DFT results

Q: What does DFT-r2SCAN give for diffusion of Si-site N via Si vacancies in diamond-cubic Si (1- charge state, unpaired electrons: 2)?
A: The migration barrier in all three dimensions is 2.84 eV and the maximum E_saddle among steps that move the dopant is 2.84 eV.

Q: What does DFT-r2SCAN give for diffusion of Al-site Ga via Al vacancies in corundum Al2O3 (3- charge state) (remark: this method missed its lab check)?
A: The migration energy for three-dimensional diffusion is 2.38 eV.

Q: What does CCSD(T) embedded in RPA+ give for O vacancy migration in monoclinic HfO2 (2+ charge state) (remark: not checked against measurements)?
A: The Em (second-shortest jump, 2.57 Å) is 0.38 eV.

Task: estimate the DFT-HSE06 result for Ge migration by the interstitial mechanism in ZnSe (F-43m) (zinc-blende, charge +2).
Answer: migration barrier in all three dimensions 0.87 eV

Task: estimate the RPA+ on HSE06's orbitals result for interstitial Mg diffusion in zinc blende ZnTe (2+ charge state) (remark: this method missed its lab check).
Answer: migration energy for three-dimensional diffusion 0.58 eV

Task: estimate the HSE06 on a learned potential's paths result for Te vacancy migration in hexagonal GeSb4Te7 (ion charge: -2, path: the easiest).
Answer: activation energy for migration 0.94 eV

Task: estimate the DFT-r2SCAN result for interstitial Zr diffusion in 4H-SiC (4+ charge state) (remark: this method missed its lab check).
Answer: E_mig (within the (0 0 1) plane) 1.76 eV

Task: estimate the DFT-r2SCAN result for interstitial Al diffusion in zinc blende BAs (3+ charge state).
Answer: migration barrier in all three dimensions 2.11 eV